DFT (r2SCAN) predicts that Zr3Ir2In3 in P-62m has a reflectivity at 450 nm of 53 %, a reflectivity at 550 nm of 59 %, a reflectivity at 633 nm of 57 % and a reflectivity at 650 nm of 58 %. r2SCAN+rVV10 predicts that CaIrSiSr in R3m has a reflectivity at 450 nm of 46 %, a reflectivity at 550 nm of 55 %, a reflectivity at 633 nm of 44 % and a reflectivity at 650 nm of 47 %. DFT (r2SCAN) gives As2BaPd2 in P4/nmm a reflectivity at 450 nm of 22 %, a reflectivity at 550 nm of 47 %, a reflectivity at 633 nm of 56 % and a reflectivity at 650 nm of 59 %. DFT (r2SCAN) gives BiPd3Te in P2/m a reflectivity at 450 nm of 50 %, a reflectivity at 550 nm of 54 %, a reflectivity at 633 nm of 55 % and a reflectivity at 650 nm of 55 %. DFT (r2SCAN) gives ScRh4Zn8 in I4/mmm a reflectivity at 450 nm of 47 %, a reflectivity at 550 nm of 44 %, a reflectivity at 633 nm of 48 % and a reflectivity at 650 nm of 51 %. DFT (r2SCAN) predicts that As3CuGe2 in Imm2 has a reflectivity at 450 nm of 44 %, a reflectivity at 550 nm of 42 %, a reflectivity at 633 nm of 40 % and a reflectivity at 650 nm of 40 %. DFT (r2SCAN) predicts that B10PtY2 in Pbam has a reflectivity at 450 nm of 37 %, a reflectivity at 550 nm of 39 %, a reflectivity at 633 nm of 37 % and a reflectivity at 650 nm of 36 %. DFT (r2SCAN) predicts that GaHf2Si in P2_1/m has a reflectivity at 450 nm of 46 %, a reflectivity at 550 nm of 47 %, a reflectivity at 633 nm of 48 % and a reflectivity at 650 nm of 48 %. DFT (r2SCAN) gives Sc5Ni2Ru in I4/mcm a reflectivity at 450 nm of 54 %, a reflectivity at 550 nm of 51 %, a reflectivity at 633 nm of 53 % and a reflectivity at 650 nm of 52 %. DFT (r2SCAN) predicts that HfMgZr2 in P4/mmm has a reflectivity at 450 nm of 59 %, a reflectivity at 550 nm of 59 %, a reflectivity at 633 nm of 61 % and a reflectivity at 650 nm of 61 %. DFT (r2SCAN) gives IrRhZr4 in I422 a reflectivity at 450 nm of 50 %, a reflectivity at 550 nm of 58 %, a reflectivity at 633 nm of 55 % and a reflectivity at 650 nm of 54 %. r2SCAN+rVV10 gives GeIn4PoSb2 in I-42m a reflectivity at 450 nm of 38 %, a reflectivity at 550 nm of 40 %, a reflectivity at 633 nm of 42 % and a reflectivity at 650 nm of 43 %. r2SCAN+rVV10 predicts that BaBi2Pt in Cmmm has a reflectivity at 450 nm of 43 %, a reflectivity at 550 nm of 47 %, a reflectivity at 633 nm of 49 % and a reflectivity at 650 nm of 48 %. DFT (r2SCAN) predicts that ScRuSb2 in P4/nmm has a reflectivity at 450 nm of 53 %, a reflectivity at 550 nm of 55 %, a reflectivity at 633 nm of 55 % and a reflectivity at 650 nm of 54 %. DFT (r2SCAN) gives Cu2Ga2HfPd2Zr in P-4m2 a reflectivity at 450 nm of 41 %, a reflectivity at 550 nm of 44 %, a reflectivity at 633 nm of 51 % and a reflectivity at 650 nm of 52 %. DFT (r2SCAN) gives CuRh in Pmmn a reflectivity at 450 nm of 67 %, a reflectivity at 550 nm of 68 %, a reflectivity at 633 nm of 71 % and a reflectivity at 650 nm of 71 %. DFT (r2SCAN) gives InPt4Y in F-43m a reflectivity at 450 nm of 58 %, a reflectivity at 550 nm of 61 %, a reflectivity at 633 nm of 55 % and a reflectivity at 650 nm of 54 %. DFT (r2SCAN) predicts that BS2Zr3 in C2/m has a reflectivity at 450 nm of 39 %, a reflectivity at 550 nm of 40 %, a reflectivity at 633 nm of 42 % and a reflectivity at 650 nm of 43 %. DFT (r2SCAN) predicts that La2MgOZr in P4/mmm has a reflectivity at 450 nm of 57 %, a reflectivity at 550 nm of 62 %, a reflectivity at 633 nm of 55 % and a reflectivity at 650 nm of 54 %. DFT (r2SCAN) predicts that NbV2Al in P4/mmm has a reflectivity at 450 nm of 54 %, a reflectivity at 550 nm of 55 %, a reflectivity at 633 nm of 57 % and a reflectivity at 650 nm of 57 %. DFT (r2SCAN) gives Ge3InNi4Sr2 in P-4m2 a reflectivity at 450 nm of 42 %, a reflectivity at 550 nm of 55 %, a reflectivity at 633 nm of 62 % and a reflectivity at 650 nm of 63 %. DFT (r2SCAN) predicts that InPd4SnSr2 in P-3m1 has a reflectivity at 450 nm of 39 %, a reflectivity at 550 nm of 52 %, a reflectivity at 633 nm of 54 % and a reflectivity at 650 nm of 56 %. DFT (r2SCAN) predicts that Al2MgSc in Cmcm has a reflectivity at 450 nm of 56 %, a reflectivity at 550 nm of 57 %, a reflectivity at 633 nm of 58 % and a reflectivity at 650 nm of 57 %. DFT (r2SCAN) gives AlLa2Pt4Zn3 in P-4m2 a reflectivity at 450 nm of 49 %, a reflectivity at 550 nm of 48 %, a reflectivity at 633 nm of 59 % and a reflectivity at 650 nm of 60 %.